Calculated properties

Task: estimate the DFT-HSE06 result for interstitial W (W_i) in rutile magnesium difluoride [P42/mnm].
Answer: nearest-neighbour W–F distance, charge state -1 2.27 Å and nearest-neighbour W–F distance, charge state -2 2.29 Å